Compound; System; Method; Remark; Result
rutile TiO2 with 1 Er for Ti and 1 Ta for Ti in 16 formula units; lowest arrangement found, stress-free, space group Cm, the ideal rutile cell's axes a ≤ b; PBEsol on r2SCAN+rVV10 geometries; "not checked against measurements; the rutile cell can't hold a distortion that may lower it"; "mean Born effective charge of Ti along a 6.14 e; mean Born effective charge of Ti along b 6.14 e; mean Born effective charge of Ti along c 7.40 e; mean Born effective charge of Er along a 4.48 e; mean Born effective charge of Er along b 4.48 e; mean Born effective charge of Er along c 5.00 e"
TiO2 (anatase, 16 f.u.) with Ti partially replaced by 1 Y and 1 Sb; most stable arrangement identified, C2 cell fully relaxed at 0 GPa, ideal anatase axis convention with a ≤ b; PBEsol on r2SCAN+rVV10 geometries; not checked against measurements; "mean Born effective charge of Ti along a 6.27 e; mean Born effective charge of Ti along b 6.27 e; mean Born effective charge of Ti along c 5.40 e; mean Born effective charge of Sb along a 5.47 e; mean Born effective charge of Sb along b 5.47 e; mean Born effective charge of Sb along c 5.36 e"
TiO2:Sb,Li (rutile, 3 Sb_Ti + 1 Li_Ti in 16 f.u.); most stable of the configurations tested, unstressed C2 structure, axes as in ideal rutile with a ≤ b; PBEsol on r2SCAN+rVV10 geometries; "not checked against measurements; the rutile cell can't hold a distortion that may lower it"; "mean Born effective charge of Ti along a 5.62 e; mean Born effective charge of Ti along b 5.71 e; mean Born effective charge of Ti along c 7.07 e; mean Born effective charge of Sb along a 5.79 e; mean Born effective charge of Sb along b 5.69 e; mean Born effective charge of Sb along c 5.46 e"